First-principles data

Crystal & Space group & System & Theory & Remark & Result \\
\hline
Ti₂NiCoO₆ & R3, No. 146 & - & DFT (r2SCAN) & not the ground state & maximum spin magnetic moment on a single atom 2.516 μ_B \\
C15 Ni₂Lu & - & +1.6% axial strain in the [001] direction & DFT-PBE & - & crystallographic density Dx 10.87 g/cc; average nearest-neighbour interatomic distance 2.636 Å; shortest Lu nearest-neighbour distance 2.926 Å; first-shell Lu bond distance (max.) 3.073 Å; mean transverse normal strain -0.547 % \\
VSeO₅ & Pnma, No. 62 & - & HSEsol & - & net spin moment 0.1 Bohr magnetons per atom \\
cubic rubidium magnesium fluoride & - & - & r2SCAN+D4 & without LO-TO splitting & maximum zone-center phonon frequency (no LO-TO splitting) 411 cm^-1 \\
ZnCu₇ & P2/m, No. 10 & - & DFT-PBEsol & without LO-TO splitting & maximum zone-center phonon frequency (no LO-TO splitting) 257 cm^-1 \\
VTaBe₂P₂ & P6̄m2, No. 187 & - & MACE-MPA-0 (machine-learned potential) & doubtful: it relaxed to a cell whose proportions differ from the given one's by over 8%; without LO-TO splitting & maximum zone-center phonon frequency (no LO-TO splitting) 864 cm^-1 \\
Nb₆CN₂ & P312, No. 149 & - & DFT (r2SCAN) & - & electronic density of states near the Fermi level (within about 0.2 eV) 0.308 states/eV per atom \\
FeMnP₂S₆ & - & free-standing 2D crystal & DFT-PBEsol & - & workfunction 5.2 eV \\
AlYN₂ & R3̄m, No. 166 & - & DFT-PBEsol & without LO-TO splitting & maximum zone-center phonon frequency (no LO-TO splitting) 622 cm^-1 \\
ordered GaSe₀.₅S₀.₅ & P3m1, No. 156 & - & PBE+D3(BJ) & - & cell volume per atom 23 A^3/atom \\
NbSSe & - & sheet & DFT-PBE & - & electronic density of states near the Fermi level (within about 0.2 eV) 0.898 states/eV per atom \\
ordered Mg₀.₇₅Zn₀.₂₅O & P4̄3m, No. 215 & under biaxial strain of -1.5% in the (001) plane, other dimensions fixed & LAK & - & calculated band gap 3.5 eV \\
wurtzite BeO & P63mc & -1.5% uniaxial strain along [0001] & DFT-PBEsol & - & mean transverse normal strain 0.255 % \\
Fe₁₁V₄Hf₅ & I4/m, No. 87 & - & DFT-PBE & - & net spin moment 0.4 Bohr magnetons per atom \\
ordered BiSbSe₀.₅Te₂.₅ & - & free-standing 2D crystal & HSE06+D3(BJ) & - & CBM depth below vacuum 4.3 eV \\
NiCo₂ & P3̄m1, No. 164 & - & vdW-DF-C09 & doubtful: it includes the strain energy of another functional's geometry & ΔEf 0.0 eV per atom \\